{"compound": "CsRbLi₂Hg₂S₄", "space_group": "Cmm2, orthorhombic", "method": "PET-MAD-S 1.6 (machine-learned potential)", "volume [Å^3/atom]": 27.0}